Simulation summary

1. B27 TiSi, (100) facet, 9.7 Å slab: PBEsol density of states within about 0.2 eV of the Fermi level 0.557 states/eV per atom